Computed values

[DFT (PBE)] zirconium hafnium molybdenum silicide (ZrHf2MoSi8) in C222, No. 21: volume = 15.6 Å³/atom
[DFT (PBEsol)] intermetallic FeCo5 in P2/m, No. 10, +2.4% shear strain between [010] and [001]: density of states within about 0.2 eV of the Fermi level = 1.046 states/eV per atom, spin polarisation near the Fermi level = -65.14 %, largest spin moment on one atom = 2.437 μB, energy relative to the unstrained cell = 1.711 meV/atom, shear stress = 2.171 GPa
[DFT (PBEsol)] perovskite potassium zinc fluoride in Pm-3m, No. 221, -0.75% uniaxial strain along [001]: computed band gap = 3.69 eV
[SCAN] rhenium carbide (ReC2) in P63/mmc, No. 194 (remark: doubtful: it includes the strain energy of another functional's geometry): energy of formation = 1.46 eV/atom
[DFT (PBE)] ruthenium molybdenum silicide (Ru6MoSi6) in P6/mmm, No. 191: energy of formation = -0.25 eV/atom
[PBE+D3(BJ)] ordered WS0.5Se1.5 in P2/m, No. 10, +2% biaxial strain in the (001) plane, other dimensions held: energy relative to the unstrained cell = 11.36 meV/atom, mean in-plane stress, positive in tension = 4.641 GPa
[DFT (PBE)] intermetallic Ni2Cu3 in C2/m, No. 12, +0.75% biaxial strain in the (100) plane: volume = 11.5 Å³/atom
[GW (G₀W₀@LDA)] carbon (C) in Fd-3m, No. 227: computed smallest direct gap = 7.365 eV; vs experimental value: smallest direct gap = 7.3 eV (diamond, 298 K)
[DFT (PBEsol)] Ca2AsH in P-6m2, No. 187, at 6 GPa: mean electron mass = 1.35 m_e
[HSE06@PBE] BiCs3SbCl9 in P3m1, No. 156: computed band gap = 3.57 eV
[DFT (PBEsol)] tantalum niobium silicide (Ta2NbSi6) in C222, No. 21: energy of formation = -0.61 eV/atom
[DFT (PBE)] indium gallium aluminum nitride (In3GaAl2N6) in Cm, No. 8, +2% biaxial strain in the (100) plane: longest distance from Al to its first shell of neighbours = 1.995 Å, strain normal to the (100) plane = -1.632 %